DFT results

r²SCAN+rVV10 gives the reaction SiH2Br2(g) → SiH2Br* + Br* (dissociative adsorption) at the two atoms of one dimer (bare Si and bare Si) on 2×1-reconstructed Si(001) with all other surface sites terminated by H (2.36 nm² surface cell) a Si-Si distance at the transition state (a bond that the reaction forms) of 3.12 Å, a saddle-point distance R(Br···Si) of the bond formed in the reaction of 2.55 Å and a TS bond length of the scissile Si-Br bond of 2.32 Å.